DFT results

S4 Se2 W3 [P-3m1] (temperature: 300) was studied in r2SCAN+D4, where its Tr(κL)/3 of the isotopically pure material at 300 K (BTE, r2SCAN functional) equals 116.27 W/(m·K), its four-phonon (4ph) share of scattering among the phonons responsible for heat transport at 300 K from the Peierls–Boltzmann equation in r2SCAN equals 5.0 % and its phonon mean free path at 50% cumulative lattice thermal conductivity at 300 K (BTE, r2SCAN) equals 309.0 nm.
Within r2SCAN+rVV10, tantalum carbosulfide [P3m1] (temperature: 300) (remark: without scattering by electrons; metallic, and in good metals electrons carry most of the heat; the lattice part leaves out scattering by electrons, so may be too high) is found to have a Tr(κL)/3 of the isotopically pure material at 300 K (BTE, r2SCAN functional) of 40.04 W/(m·K).
Within r2SCAN+D4, Br1 Cl1 O2 Tm1 Y1 [P3m1] (temperature: 300) is found to have a Tr(κL)/3 of the isotopically pure material at 300 K (BTE, r2SCAN functional) of 12.04 W/(m·K), a four-phonon (4ph) share of scattering among the phonons responsible for heat transport at 300 K from the Peierls–Boltzmann equation in r2SCAN of 6.0 % and a phonon mean free path at 50% cumulative lattice thermal conductivity at 300 K (BTE, r2SCAN) of 45.5 nm.
Mg3 Mn2 Mo7 N14 O1 Zn3 [P3m1] was studied in r²SCAN (remark: without scattering by electrons or spins), where its Tr(κL)/3 of the isotopically pure material at 300 K (BTE, r2SCAN functional) equals 17.82 W/(m·K).